DFT results

outward migration of S at the Si-terminated (021) surface of C49-TiSi2, axes a < c < b, 1.2 S atoms/nm², from its most stable site 2.37 to 4.73 Å deep to that up to 2.37 Å deep / r2SCAN+rVV10 + harmonic transition-state theory on rescaled rev-vdW-DF2 geometries and vibrations (remark: not checked against measurements; the real surface would probably be partly covered by its own adatoms; metastable, as a structure with a displaced host atom lies over 1 eV lower) / decadic logarithm of the 200 °C rate coefficient in s⁻¹ 1.3 / decadic logarithm of the 300 °C rate coefficient in s⁻¹ 3.4 / decadic logarithm of the 400 °C rate coefficient in s⁻¹ 4.8
F⁻-induced Si-O bond rupture with NH4⁺ present in the Si(OSiH3)2(OH)-OH cluster model of SiO2 in aqueous media, with 3 extra water molecules treated explicitly, 1 mol L⁻¹ preassembled etchant, via an associative pathway / ωB97M-V/C-PCM//B3LYP-D4 (remark: this method missed its lab check; the change with temperature is unreliable) / base-10 logarithm of the per-bond Eyring rate in s⁻¹ at 80 °C and a pre-associated etchant concentration of 1 mol L⁻¹ 2.5
the aqueous cleavage of the Si-O bond of Si(OSiH3)(OH)2-OSiH3 (a cluster model of SiO2) by HF2⁻, 1 further explicit water, etchant at 1 mol/L, associative path / ωB97M-V/SMD//B3LYP-D4 (remark: this method missed its lab check; with so few waters the barrier may be far off) / effective activation Gibbs energy at 25 °C (maximum rise above the lowest preceding minimum, reactants included) 38.2 kJ/mol / log10 of the per-bond transition state theory rate in s⁻¹ at 25 °C in 1 M etchant 6.1 / log10 of the bimolecular Eyring rate constant per bond (L mol⁻¹ s⁻¹, 25 °C, dilute limit) 6.1
reaction Ni(CO)* → Ni* + CO* on Ni-terminated δ-Ni2Si(100) (axes b < a < c) precovered with 15.3 Si per nm², in-plane cell area 1.05 nm² / r2SCAN+rVV10//rev-vdW-DF2 (remark: the same calculation in rev-vdW-DF2 missed its lab check on clean surfaces' barriers; the barrier may be far too high, as the path may not begin at the reactant's lowest pose) / Ea from the adsorbed reactant 0.96 eV / transition-state energy relative to that on the clean surface, both referenced to the gas phase 0.50 eV
a-In–Ga–Zn–O with cation ratio In:Ga:Zn = 3:2:1, Zn atom (bonded to 4 O; to 5 O without the defect; 2.47 Å from the defect) at an O vacancy (charge +2; the missing O was bonded to 1 Ga and 3 Zn; nearest metals Zn at 2.4 Å, Zn at 2.5 Å, Zn at 2.6 Å, Ga at 2.7 Å and In at 3.1 Å) / LAK on r2SCAN geometries (remark: such values missed their lab check; a learned potential made the glass) / ⁶⁷Zn quadrupole coupling constant (C_Q) 28.4 MHz
R3m InGaZnO4 with I substituted for 1.56% of the O atoms (7.7×10²⁰ cm⁻³), layered crystal, Ga and Zn never sharing a layer, neutral dopant supercell, site bonded to 1 Ga and 3 Zn, cell not relaxed after doping (undoped r2SCAN lattice), no spin-orbit / r²SCAN (remark: not checked against measurements) / height of the Fermi level above the conduction band bottom 1.021 eV
tetragonal PbTiO3, Rh on the Pb site (Rh_Pb), growth conditions chosen to minimise the dopant's formation energy, chemical potentials of 0 eV (Rh) and -1.18 eV (Pb) referenced to the elements / r2SCAN with HSE06 band edges (remark: not checked against measurements) / defect formation energy at the valence band maximum (q = +3) 1.22 eV / defect formation energy at the valence band maximum (q = +2) 0.49 eV / defect formation energy at the valence band maximum (q = +1) 0.69 eV / defect formation energy at the valence band maximum (q = 0) 1.72 eV / defect formation energy at the valence band maximum (q = -1) 2.94 eV / formation energy ΔEf with the Fermi level at the center of the bandgap 1.41 eV
InGaZnO4, O PKA, layered, Ga/Zn ordering, b < a < c, PKA with 3 In and 1 Zn nearest neighbours, 182 atoms at 0 K, fired roughly 3° away from [100], 60° from the closest bond, track passing 0.9 Å from the In atom 3.9 Å ahead / r2SCAN molecular dynamics (remark: this method missed its lab check in oxides; may depend on the k-points and the cell's size; from the kinematics of one head-on collision with a free atom) / minimum incident Xe ion energy to transfer the threshold displacement energy (any surviving defect) 35.4 eV / threshold electron energy for any lasting knock-on damage 91.7 keV
gaseous Hf(NHtBu)(OMe)3⁻, doublet, anion of: (tert-butylamido)trimethoxohafnium / ωB97X-D3(BJ) (remark: the ion is at best metastable) / largest O–Hf–O bond angle 158 °
a-In–Ga–Zn–O with cation ratio In:Ga:Zn = 5:1:3, O atom (bonded to 4 In at 2.12 to 2.28 Å), defect-free, melt-quenched sample 6 / r²SCAN (remark: such values missed their lab check; a learned potential made the glass) / ¹⁷O quadrupole coupling C_Q (eQV_zz/h) 2.00 MHz / η (EFG) 0.43
adsorbed H2 on Rh(111) bearing 1.9 preadsorbed 1,1,1,5,5,5-hexafluoroacetylacetonate (hfac) groups per nm², 1.57 nm² cell, hfac: hexafluoroacetylacetonate / rev-vdW-DF2 (remark: this method missed its lab check on clean surfaces) / E_ads (negative if bound) -0.44 eV
W2C [P-31m], Rh migration by the vacancy mechanism, on W's site, paired with a vacancy of W / PBEsol on r2SCAN geometries (remark: not checked against measurements; activation energies built on it missed their lab check) / migration barrier Em (∥ [001]) 3.03 eV / upper bound on the 3D migration barrier 3.37 eV / energy of the highest solute–vacancy exchange transition state above the lowest-energy solute–vacancy pair 1.98 eV
magnesium and zirconium co-doped AlN, hexagonal BN-like polymorph with planarity enforced, 16.7% and 16.7% of cation sites respectively, Al32Mg8Zr8N48 SQS supercell, one configuration, coherent with wurtzite (0001) at +1% biaxial strain / r2SCAN+rVV10 / average effective coordination number of N 3.7 / average first-shell bond length of N 1.920 Å
CaMgSi2O6 in the amorphous state, reaction Ca-O + H2 → Ca-H + H-O of one molecule with one Ca-O bond, for one 2.31 Å bond chosen for a low-energy transition state, attacked Ca bonded to 6 O, leaving O bonded to 1 Si and 2 Ca at 108° and 132° to that bond / r2SCAN on r2SCAN+rVV10 geometries (remark: not checked against measurements; a learned potential made the glass; the search is unsure in glasses with a metal) / E(pre-reaction complex) − E(empty glass) − E(free molecule) 0.09 eV
surface reaction HCOOH(ads) → CHOH(ads) + O(ads) on Cp-covered Ru(0001) (1.9 Cp nm⁻²), in-plane cell area 1.59 nm² / harmonic transition-state theory on rev-vdW-DF2 (remark: this method missed its lab check on clean surfaces' barriers; any barrier to entering the layer is left out) / log10 of the reactive sticking probability at 300 °C, assuming no blocking by the layer -4.2
a 2-atom Ru cluster on hydroxylated monoclinic HfO2(-111), with 2.3 terminal OH and 2.3 bridging OH per nm², lowest form found, unreacted with the surface / rev-vdW-DF2 (remark: the same calculation in r2SCAN+rVV10 missed its lab check; rests on an intact structure that is metastable against reacting with the surface) / excess energy per atom relative to the bulk metal 3.68 eV / binding energy per atom relative to free atoms (positive = bound) 3.48 eV